Computed values

formula  case  method  calculated band gap [eV]
Ti5In4  (110) film, about 7 Å thick, with Al for the outermost In  PBEsol+DMFT  0.00